Simulation summary

Calculations on orthorhombic ErScS3 (space group #62) with DFT-r2SCAN yield a density-of-states mass of conduction electrons of 2.0 m_0, an effective density of states for electrons at T = 300 K of 7.1e+19 per cm³, an energy separation between the two lowest conduction bands of 0.00 eV, a mh* of 0.64 m_0, a hole DOS mass mdh of 0.87 m_0 and an effective density of states in the valence band at 300 K of 2.1e+19 per cm³.

Calculations on C12H21NO (space group P-1) with r2SCAN+rVV10 yield a density-of-states mass of conduction electrons of 3.8 m_0, an effective density of states for electrons at T = 300 K of 1.8e+20 per cm³, an energy separation between the two lowest conduction bands of 0.08 eV, a mh* of 17 m_0, a hole DOS mass mdh of 14 m_0 and an effective density of states in the valence band at 300 K of 1.3e+21 per cm³.

Calculations on triclinic Ge7Si25 (space group #1) with DFT-r2SCAN yield a density-of-states mass of conduction electrons of 1.4 m_0, an effective density of states for electrons at T = 300 K of 4.2e+19 per cm³, an energy separation between the two lowest conduction bands of 0.00 eV, a mh* of 0.31 m_0, a hole DOS mass mdh of 0.68 m_0 and an effective density of states in the valence band at 300 K of 1.4e+19 per cm³.

Calculations on Cs3NdNb2O8 (space group P-3m1) with DFT-r2SCAN yield a density-of-states mass of conduction electrons of 1.6 m_0, an effective density of states for electrons at T = 300 K of 4.9e+19 per cm³, an energy separation between the two lowest conduction bands of 0.00 eV, a mh* of 5.8 m_0, a hole DOS mass mdh of 12 m_0 and an effective density of states in the valence band at 300 K of 1e+21 per cm³.